Ti3WC4 in P63/mmc, (10-11) slab
functional: PBEsol
specific surface energy: 3.10 J m⁻²

Ba7V4O17 in R-3m, (01-12) slab
functional: r2SCAN
remark: may be polar
specific surface energy: 1.04 J m⁻²

LaNiN3 in C2/m, (20-1) slab, no spin
functional: r2SCAN
specific surface energy: 0.53 J m⁻²

Mo5N3 in P63/mmc, (10-18) slab
functional: r2SCAN
specific surface energy: 2.63 J m⁻²